First-principles data

Q: What does HSE give for MgBaC2O6 [R-3, #148]?
A: The lattice parameter a is 5.016 Å, the unit cell dimension c is 17.01 Å, the density is 3.785 g cm⁻³ and the avg. NN distance rNN is 1.509 Å.
Experiment gives MgBaC2O6 (norsethite, R32) a density of 3.838 g/cm³ (298 K, X-ray).

Task: estimate the PBEsol+D3(BJ) result for zinc blende BeTe (shear strain of +6.75% between the [110] and [001] directions).
Answer: lowest zone-center optical phonon frequency (negative if imaginary) 478.6 cm^-1, mean electronic dielectric constant ε∞ 7.670 and direction-averaged n(0) 2.769
When unstrained BeTe (F-43m) is measured, the refractive index is 2.65 (at 589 nm). When unstrained BeTe (zinc blende, F-43m) is measured, the electronic permittivity is 7 (298 K, infrared reflection).

Q: What does GGA-PBEsol give for Si5CGe4 [I-4m2, #119] (under an applied pressure of 3 GPa)?
A: The calculated bandgap energy is 0.00 eV.

Task: estimate the PET-OMat-S (machine-learned potential) result for KHI2 [I4/mcm, #140] ((001)-plane biaxial strain: +3%).
Answer: total energy per atom referenced to zero strain 4.957 meV atom⁻¹ and mean biaxial stress (tension positive) 0.666 GPa

Q: What does vdW-DF3-opt1 give for Cu2ZrP2 [P-3m1] (+4.5% uniaxial strain along [0001], other dimensions held)?
A: The density of states within about 0.2 eV of the Fermi energy is 0.175 states/eV per atom.

Q: What does DFT-LDA give for Ba4N2HBr [R-3m, #166] ((0001)-plane biaxial strain: +0.75%)?
A: The calculated bandgap energy is 1.01 eV.

Task: estimate the PET-MAD-S 1.6+D3(BJ) (machine-learned potential) result for In4GeSb2S [I-42m, #121].
Answer: lowest zone-center optical phonon frequency (negative if imaginary) 37.78 cm^-1

Q: What does r²SCAN give for InNaLi2I4 [P2/m, #10]?
A: The average distance from the Li site to its 6 nearest neighbors is 3.078 Å.

Q: What does HSE give for Mg2Sr2SiGe [P4mm, #99] (uniaxial strain ε = -2.25% along [110])?
A: The lowest zone-center optical phonon frequency (negative if imaginary) is 93.84 cm^-1.

Q: What does AM05 give for NiIrSi4 [P4/mmm, #123]?
A: The density of states within about 0.2 eV of the Fermi energy is 0.187 states/eV per atom.

Q: What does PBEsol+DMFT give for Al2Co3Ge [Cmmm, #65]?
A: The calculated bandgap energy is 0.00 eV.

Q: What does r²SCAN give for Zn2Mg2BeTe5 [R3m, #160] (+2.4% axial strain along [1-100] at fixed cross-section)?
A: The calculated bandgap energy is 2.01 eV.

Q: What does HSE give for Hg3CdTe4 [I-42m, #121] (under an applied pressure of 2 GPa)?
A: The V/N is 33.8 Å3/atom.

Q: What does DFT-LDA give for InTi2Hf [P4/mmm, #123]?
A: The ΔEf is -0.20 eV/atom.

Q: What does GGA-PBEsol give for Ba2Se5S [C2, #5]?
A: The electron effective mass is 0.54 m_0.

Q: What does PET-MAD-S 1.6 (machine-learned potential) give for Al6As5Sb [P3m1, #156]?
A: The VRH shear modulus G is 36.80 GPa, the Hill-averaged Young's modulus is 92.97 GPa, the elastic stiffness c11 is 117.8 GPa, the elastic stiffness c12 is 44.41 GPa, the elastic stiffness c13 is 30.87 GPa and the elastic stiffness c33 is 141.4 GPa.